{"compound": "BiSO", "space_group": "I4/mmm", "method": "r2SCAN", "directionally averaged hole effective mass (harmonic mean) [m₀]": 0.323}